{"compound": "amorphous InGaZnO4 of low density (5.53 g/cm³)", "system": "O atom (neighbours Ga at 2.01 Å (which has 4 O), In at 2.08 Å (3 O), In at 2.16 Å (5 O), In at 2.16 Å (5 O); 4.01 Å from the defect) at an O vacancy holding one H (charge 0; as H on metal; the missing O was bonded to 2 In, 1 Ga and 1 Zn; nearest metals Ga at 1.8 Å, In at 2.0 Å, In at 2.5 Å, Zn at 2.6 Å and In at 3.2 Å)", "method": "LAK on r²SCAN geometries", "remark": "not checked against measurements; a learned potential made the glass; this form is never the stable one in HSE06", "isotropic ¹⁷O hyperfine constant a_iso [MHz]": -64.5, "principal ¹⁷O HFCC (smallest in magnitude) [MHz]": -51.1, "principal ¹⁷O HFCC (middle in magnitude) [MHz]": -51.2, "largest-magnitude principal value of the ¹⁷O hyperfine tensor [MHz]": -91.2}